Calculated properties

crystal & symmetry & method & remark & energy of mixing ΔE$_{mix}$ (reference states: Na$_{2}$HOBr and Na$_{2}$HOCl, both in space group P21/m) [meV/atom] \\
\hline
monoclinic Na$_{4}$H$_{2}$O$_{2}$BrCl & Pm & hybrid DFT (HSE06) & doubtful: it includes the strain energy of another functional's geometry & 2.942 \\